First-principles data

Compound, Case, Theory, Remark, Lower bound on the mean static permittivity, Lower bound on the static permittivity along a, Lower bound on the static permittivity along b, Static permittivity ε_c
rutile TiO2 with 1 Mg for Ti and 2 Sb for Ti in 16 formula units, "lowest arrangement found, stress-free, space group Cm, the ideal rutile cell's axes a ≤ b, single domain at 0 K and fixed strain", r2SCAN+rVV10 with PBEsol's Born charges and ε∞, "this method missed its lab check; the rutile cell can't hold a distortion that may lower it; a very soft mode makes the permittivity uncertain along one axis; functionals disagree on whether it's polar; the cell is polar, so this may be a frozen ferroelectric's response; its symmetry isn't settled; undoped rutile TiO2 comes out much too soft", 820, 980, 980, 650